Calculated properties

r²SCAN-D4//ωB97X-D3(BJ) run on gaseous As(tBu)Cl2, name: (tert-butyl)dichloroarsine (remark: not checked against measurements) finished: adiabatic ionisation potential (AIP) = 8.53 eV, adiabatic electron affinity (AEA) = 1.37 eV, negative-ion vertical detachment energy = 2.95 eV
PBEsol ΔSCF on r²SCAN+rVV10 geometries run on Ru(0001) (clean surface), Cl atom (bonded to 3 Ru of the surface) of the adsorbed product of the step TaCl5 → TaCl4* + Cl*, surface coverage 0.99 nm⁻² (remark: its lab check passed, but had no case like this; the product may have lower forms) finished: Cl 2p3/2 XPS peak position on a Fermi-referenced binding-energy scale calibrated with one measured line = 198.97 eV